cubic PbS (100) grown on cubic AgCl (100); r2SCAN+rVV10 with HSE06 band edges; valence offset (film less substrate): 0.892 eV; conduction offset (film less substrate): -1.02 eV
orthorhombic Zn2SnO4 (001) [spinel (100)] grown on tetragonal CuInSe2 (101); r2SCAN+rVV10 with HSE06 band edges; valence offset (film less substrate): -1.76 eV; conduction offset (film less substrate): 0.317 eV
monoclinic As2S3 (010) grown on cubic PbSe (111); r2SCAN+rVV10 with HSE06 band edges; valence offset (film less substrate): -2.16 eV; conduction offset (film less substrate): 0.231 eV
cubic KTaO3 (110) grown on tetragonal CuInSe2 (110); r2SCAN+rVV10 with HSE06 band edges; valence offset (film less substrate): -2.87 eV; conduction offset (film less substrate): -0.178 eV
P-3m1 BaMg2As2(0001) on C2/m As2Te3(201); r2SCAN+rVV10 with HSE06 band edges; valence offset (film less substrate): 0.357 eV; conduction offset (film less substrate): 1.27 eV
cubic GaP (110) grown on cubic SiC2N4 (110); r2SCAN+rVV10 with HSE06 band edges; valence offset (film less substrate): 1.78 eV; conduction offset (film less substrate): -1.57 eV
I-4 Cu2ZnSnSe4(100) on F-43m ZnSe(100); r2SCAN+rVV10 with HSE06 band edges; valence offset (film less substrate): 0.696 eV; conduction offset (film less substrate): -0.882 eV
F-43m TiCoSb(110) on Fd-3m Ge(110); r2SCAN+rVV10 with HSE06 band edges; valence offset (film less substrate): -0.334 eV; conduction offset (film less substrate): 0.395 eV
cubic BeSe (110) grown on cubic CaS (100); r2SCAN+rVV10 with HSE06 band edges; valence offset (film less substrate): -0.0585 eV; conduction offset (film less substrate): -0.118 eV
rock-salt HoN (100) grown on cubic Cs2PtCl6 (110); r2SCAN+rVV10 with HSE06 band edges (remark: 4f levels left out); valence offset (film less substrate): 2.25 eV; conduction offset (film less substrate): -0.0735 eV
β-Lu2Si2O7 (010) grown on tetragonal SnO2 (110); r2SCAN+rVV10 with HSE06 band edges; valence offset (film less substrate): 0.398 eV; conduction offset (film less substrate): 4.27 eV
trigonal MgI2 (0001) grown on cubic GaAs (110), lattice match 3; r2SCAN+rVV10 with HSE06 band edges; valence offset (film less substrate): -1.60 eV; conduction offset (film less substrate): 1.23 eV
rhombohedral BaGeF6 (10-10) grown on monoclinic TaON (100); r2SCAN+rVV10 with HSE06 band edges; valence offset (film less substrate): -3.71 eV; conduction offset (film less substrate): 1.76 eV
tetragonal CdZnTe2 (100) [zincblende (110)] grown on orthorhombic Bi2SiO5 (110); r2SCAN+rVV10 with HSE06 band edges; valence offset (film less substrate): 1.64 eV; conduction offset (film less substrate): -0.565 eV
rhombohedral SrNiF6 (11-20) grown on hexagonal WSe2 (0001); r2SCAN+rVV10 with HSE06 band edges; valence offset (film less substrate): -3.25 eV; conduction offset (film less substrate): -0.835 eV
hexagonal PbI2 (0001) grown on cubic CdS (110); r2SCAN+rVV10 with HSE06 band edges; valence offset (film less substrate): -0.195 eV; conduction offset (film less substrate): -0.107 eV
antifluorite Na2O (111) grown on tetragonal BaTiO3 (100); r2SCAN+rVV10 with HSE06 band edges; valence offset (film less substrate): -0.217 eV; conduction offset (film less substrate): 0.0904 eV
tetragonal Rb2HgO2 (001) grown on cubic BaSnO3 (100), lattice match 2; r2SCAN+rVV10 with HSE06 band edges; valence offset (film less substrate): 1.08 eV; conduction offset (film less substrate): 1.89 eV
tetragonal GeO2 (100) grown on cubic Ge (100); r2SCAN+rVV10 with HSE06 band edges; valence offset (film less substrate): -3.35 eV; conduction offset (film less substrate): -0.276 eV [measured: the interface of Ge with GeO2: valence band offset = 3.8 eV (Ge's edge is the higher), conduction band offset = 0.6 eV (GeO2's edge is the higher)]
cubic BP (110) grown on tetragonal HgCdTe2 (112) [zincblende (110)], lattice match 3; r2SCAN+rVV10 with HSE06 band edges; valence offset (film less substrate): -0.198 eV; conduction offset (film less substrate): 1.32 eV
hexagonal GaN (11-20) grown on cubic GaP (100); r2SCAN+rVV10 with HSE06 band edges; valence offset (film less substrate): -0.881 eV; conduction offset (film less substrate): 0.106 eV
InSe (0001) [P6_3/mmc] grown on cubic GaP (111)B; r2SCAN+rVV10 with HSE06 band edges; valence offset (film less substrate): -1.11 eV; conduction offset (film less substrate): -2.20 eV
rhombohedral MoS2 (0001) grown on cubic PbSe (111); r2SCAN+rVV10 with HSE06 band edges; valence offset (film less substrate): -0.919 eV; conduction offset (film less substrate): 0.181 eV
tetragonal ZnSnP2 (110) grown on cubic Si (100), lattice match 4; r2SCAN+rVV10 with HSE06 band edges; valence offset (film less substrate): -0.0982 eV; conduction offset (film less substrate): 0.503 eV